Computed values

With PBEsol+SOC, we obtain for Ca₂GeSiSr₂ (space group No. 115) a computed band gap of 0.37 eV.
With HSE06, we obtain for CdHg$_3$MgTe$_5$ (space group R3m) a computed band gap of 0.50 eV.
Calculations on O$_4$Ru (space group C2/c) (at 1.5 GPa) with r2SCAN+D3(BJ) yield a computed band gap of 2.47 eV.
Calculations on Al$_3$Au$_5$ (space group Cmmm) with HSE06 yield a computed band gap of 0.00 eV.
With r²SCAN, we obtain for CoNi3Se4 (space group P-43m) (-1.5% biaxial strain in the (110) plane) a computed band gap of 0.00 eV.
With DSH, we obtain for AlF$_6$Ir (space group R$\bar{3}$) a computed band gap of 7.53 eV.
With HSE06, we obtain for CCoLa$_2$Mg (space group P4/mmm) (at 2 GPa) a computed band gap of 0.00 eV.
With DD-RSH-CAM, we obtain for CsRbPb2Br6 (space group P4/mmm) (+3.6% shear strain between [110] and [001]) (remark: doubtful: the k-points may have missed a band edge, or a crossing of bands) a computed band gap of 2.90 eV.